{"compound": "slab of Ge(111) whose top-layer atoms are each capped with one H", "system": "etch step (*Ge)GeCl3 + HF(g) → *GeH + GeCl3F(g) (HF breaking the last Ge-Ge back bond), 1.25 nm² cell", "method": "r²SCAN+rVV10", "remark": "its k-points omit Γ, so the gap may be too wide", "slab LUMO energy vs. vacuum after reaction, with any gas-phase product removed [eV]": -3.20}